Compound & Space group & Method & Formation energy from the elements [eV atom⁻¹] \\
\hline
pyrochlore Yb2V2O7 & - & DFT-r2SCAN & -3.07 \\
B4 V1 Y1 & Pbam, No. 55 & DFT-r2SCAN & -0.77 \\
Ga2 I6 Pb1 & R3, No. 146 & DFT-HSE06 & -0.65 \\
Pd1 S1 Se1 & P212121, No. 19 & r2SCAN+rVV10 & -0.32 \\